When a C atom (in C4H12N2Sb; bonded to 3 H and N; 1.2 Å above the adsorbate-free surface's top heavy atom) of the adsorbed product of the step O-H* + Sb(NMe2)3 → O-Sb(NMe2)2* + HNMe2 on hydroxylated monoclinic HfO2(-111) surface (2.3 terminal OH/nm², 2.3 bridging OH/nm²) (θ = 0.76 nm⁻²) is calculated with PBEsol ΔSCF on r2SCAN+rVV10 geometries (remark: its lab check passed, but had no case like this; the product may have lower forms; less sure, as electrons probably drifted into a level that the hole pulls down), the core-level C 1s binding energy (from the vacuum level of the adsorbate-free surface, calibrated to one measured line) is 290.32 eV. We ran harmonic transition-state theory on r2SCAN+rVV10//rev-vdW-DF2 on the reaction SiH2Cl2* → SiH2Cl* + Cl* on Si-terminated Mo3Si(110) precovered with 14.8 F per nm² (1.35 nm² cell) (remark: the same calculation in rev-vdW-DF2 missed its lab check on clean surfaces' barriers; the surface itself rearranges; the layer rearranges into a lower form than its reference; it may split as it lands; the layer has a lower arrangement that the search missed; counts from the reactant's rearranged layer; the top may be too high, as its layer is in a higher form than the reactant's; may include a further rebuilding of the surface) and found that its log10 of the forward rate constant in s⁻¹ (200 °C) is -12.0, its log10 of the forward rate constant in s⁻¹ (300 °C) is -7.8 and its log10 of the forward rate constant in s⁻¹ (400 °C) is -4.9. We ran r2SCAN+rVV10 on rearranged bare monoclinic ZrO2(001) after adsorption of 16.8 HF/nm² (1.07 nm² surface cell) (remark: a rebuilt layer, which a real surface needn't reach) and found that its mean Bader charge before the modification (surface O bonded to 1 H of the added atoms) is -1.32 e, its mean Bader charge after the modification (surface O bonded to 1 H of the added atoms) is -1.30 e, its mean length of the intact back bonds to Zr before the modification (surface O bonded to 1 H of the added atoms) is 2.166 Å and its mean length of the intact back bonds to Zr after the modification (surface O bonded to 1 H of the added atoms) is 2.180 Å. We ran r2SCAN+rVV10 on the band of the Si-O stretch of O bonded to Hf and Si (mixed with the Hf-O stretch of O bonded to Hf and Si; one mode per cell) at the reacting site before the step Hf-O-H* + HfCl4 → Hf-O-HfCl3* + HCl (earlier: HfCl4 binds at O-H and loses Cl as HCl, then H2O replaces the grafted group's Cl with OH, releasing HCl (three times)) on alpha-cristobalite SiO2 (101) surface carrying 4.9 × 10¹⁴ single silanols/cm² (cell area 1.6 nm²) (remark: not checked against measurements) and found that its infrared intensity (per cell, field normal to the surface) is 490 km/mol.